Simulation summary

BEEF-vdW predicts that InMn₇Ti in Imm2, No. 44 (remark: doubtful: it includes the strain energy of another functional's geometry) has a formation energy referenced to the I4/mmm phases of Ti₈In and Mn₈In of -86.45 meV/atom.
PBEsol predicts that InMn₅Ti₃ in Imm2, No. 44 (remark: doubtful: the cell and its end members may not have kept one structure) has a formation energy referenced to the I4/mmm phases of Ti₈In and Mn₈In of -139.6 meV/atom.